Q: What does dielectric-dependent PBE0 give for amorphous La0.6Be0.4O1.3 on GaN (remark: a learned potential made the glass)?
A: The calculated Eg,ins is 5.746 eV.

Q: What does dielectric-dependent PBE0 give for the amorphous SmYO3/GaN interface (remark: a learned potential made the glass; 4f levels left out)?
A: The calculated Eg,ins is 5.428 eV.

Q: What does dielectric-dependent PBE0 give for amorphous Ga0.5Si0.5O1.27N0.32 on 4H-SiC (remark: a learned potential made the glass)?
A: The calculated Eg,ins is 5.476 eV.

Q: What does dielectric-dependent PBE0 give for the amorphous Hf0.9Mg0.1O1.9/InSb interface (remark: a learned potential made the glass; this method failed its lab check)?
A: The calculated Eg,ins is 5.992 eV.

Task: estimate the dielectric-dependent PBE0 result for the amorphous Si0.9La0.1O1.42N0.35/GaAs interface (remark: a learned potential made the glass; this method failed its lab check).
Answer: calculated Eg,ins 6.970 eV

Q: What does dielectric-dependent PBE0 give for the amorphous Hf0.9Sr0.1O1.63N0.18/4H-SiC interface (remark: a learned potential made the glass)?
A: The calculated Eg,ins is 5.286 eV.

Q: What does dielectric-dependent PBE0 give for the amorphous Ti0.6Zn0.4O1.6/GaN interface (remark: a learned potential made the glass)?
A: The calculated Eg,ins is 4.931 eV.

Q: What does dielectric-dependent PBE0 give for the amorphous Si0.7Hf0.3O1.71N0.19/Si interface (remark: a learned potential made the glass; this method failed its lab check)?
A: The calculated Eg,ins is 7.591 eV.

Q: What does dielectric-dependent PBE0 give for the amorphous Hf0.9Al0.1O1.95/4H-SiC interface (remark: a learned potential made the glass)?
A: The calculated Eg,ins is 6.068 eV.

Task: estimate the dielectric-dependent PBE0 result for the amorphous Al0.7Zr0.3O1.2N0.3/4H-SiC interface (remark: a learned potential made the glass).
Answer: calculated Eg,ins 5.180 eV

Q: What does dielectric-dependent PBE0 give for the amorphous Mg0.9Nb0.1O1.15/GaN interface (remark: a learned potential made the glass)?
A: The calculated Eg,ins is 5.755 eV.

Task: estimate the dielectric-dependent PBE0 result for the amorphous Er0.6La0.4O1.5/GaN interface (remark: a learned potential made the glass; 4f levels left out).
Answer: calculated Eg,ins 5.447 eV